Calculated properties

When tetragonal RbMgBi (P4/nmm, #129) is calculated with PBEsol, the directional harmonic mean hole mass ⟨1/mh*⟩⁻¹ is 0.398 mₑ, the arithmetic mean of the Voigt and Reuss shear moduli is 12.30 GPa, the polycrystalline Young's modulus (Hill) is 30.56 GPa, the elastic tensor component C11 is 46.64 GPa and the elastic tensor component C12 is 6.96 GPa.
We ran PBEsol on rhombohedral AuAlS2 (R-3m, #166) and found that its directional harmonic mean hole mass ⟨1/mh*⟩⁻¹ is 0.603 mₑ, its arithmetic mean of the Voigt and Reuss shear moduli is 30.72 GPa, its polycrystalline Young's modulus (Hill) is 82.39 GPa, its elastic tensor component C11 is 113.8 GPa and its elastic tensor component C12 is 38.75 GPa.
When monoclinic BaSbAsP (Cm, #8) is calculated with r2SCAN, the directional harmonic mean hole mass ⟨1/mh*⟩⁻¹ is 0.374 mₑ and the energy relative to the composition-weighted average of BaAs2P and BaSb2P in their C2/m forms is 14.30 meV per atom.
We ran AM05 on tetragonal HfZr2SnO8 (P-42m, #111) (remark: doubtful) and found that its directional harmonic mean hole mass ⟨1/mh*⟩⁻¹ is 1.835 mₑ.
When monoclinic RbSc5Se8 (C2/m, #12) is calculated with PBEsol, the directional harmonic mean hole mass ⟨1/mh*⟩⁻¹ is 0.317 mₑ.
When orthorhombic Zr4N4At3I (Fmm2, #42) is calculated with r2SCAN+D3(BJ) (remark: doubtful), the directional harmonic mean hole mass ⟨1/mh*⟩⁻¹ is 0.339 mₑ.
When monoclinic Y2ScAlO6 (P2_1/c, #14) is calculated with r2SCAN, the directional harmonic mean hole mass ⟨1/mh*⟩⁻¹ is 1.079 mₑ.
We ran r2SCAN on trigonal SrZn2F6 (P-31m, #162) (remark: doubtful) and found that its directional harmonic mean hole mass ⟨1/mh*⟩⁻¹ is 5.000 mₑ.
We ran BEEF-vdW on an atomically thin sheet of monoclinic HfSn2S4Se2 (C2/m, #12) (2 monolayers) and found that its directional harmonic mean hole mass ⟨1/mh*⟩⁻¹ is 0.251 mₑ.
We ran r2SCAN on tetragonal ZnGa2SiAs4 (I-42m, #121) and found that its directional harmonic mean hole mass ⟨1/mh*⟩⁻¹ is 0.185 mₑ, its arithmetic mean of the Voigt and Reuss shear moduli is 48.18 GPa, its polycrystalline Young's modulus (Hill) is 118.9 GPa, its elastic tensor component C11 is 120.0 GPa, its elastic tensor component C12 is 50.67 GPa and its elastic tensor component C13 is 52.87 GPa.
We ran PBEsol on Zn4SbPN6 (Cm) and found that its directional harmonic mean hole mass ⟨1/mh*⟩⁻¹ is 0.848 mₑ, its arithmetic mean of the Voigt and Reuss shear moduli is 77.35 GPa, its polycrystalline Young's modulus (Hill) is 200.4 GPa, its highest Γ-point phonon frequency of the simulation cell is 892.2 cm^-1, its energy relative to the composition-weighted average of Zn2PN3 and Zn2SbN3 in their Cmc21 forms is 19.41 meV per atom and its Poisson's ratio from the Hill-averaged bulk and shear moduli is 0.295.
When triclinic Cu2MoWO7 (P-1, #2) is calculated with PBEsol, the directional harmonic mean hole mass ⟨1/mh*⟩⁻¹ is 1.515 mₑ, the arithmetic mean of the Voigt and Reuss shear moduli is 24.72 GPa, the polycrystalline Young's modulus (Hill) is 66.91 GPa, the highest Γ-point phonon frequency of the simulation cell is 938.9 cm^-1, the energy relative to the composition-weighted average of Cu2Mo2O7 and Cu2W2O7 in their P-1 forms is -3.295 meV per atom and the Poisson's ratio from the Hill-averaged bulk and shear moduli is 0.354.
When rhombohedral Sr3In3SnGe2H3 (R3, #146) is calculated with AM05, the directional harmonic mean hole mass ⟨1/mh*⟩⁻¹ is 0.356 mₑ and the energy relative to the composition-weighted average of SrInGeH and SrInSnH in their P3m1 forms is 2.255 meV per atom.
When hexagonal CsRbLa2O4 (P-6m2, #187) is calculated with PBEsol, the directional harmonic mean hole mass ⟨1/mh*⟩⁻¹ is 1.546 mₑ, the arithmetic mean of the Voigt and Reuss shear moduli is 31.50 GPa, the polycrystalline Young's modulus (Hill) is 82.34 GPa, the elastic tensor component C11 is 153.8 GPa and the elastic tensor component C12 is 59.00 GPa.
When Cd4Sn2Se3S5 (Pm) is calculated with optPBE-vdW, the directional harmonic mean hole mass ⟨1/mh*⟩⁻¹ is 0.566 mₑ.
When monoclinic Ga2Al3SbP4 (Cm, #8) is calculated with r2SCAN, the directional harmonic mean hole mass ⟨1/mh*⟩⁻¹ is 0.313 mₑ and the energy relative to the composition-weighted average of Ga2Al3Sb5 and Ga2Al3P5 in their Cm forms is 22.95 meV per atom.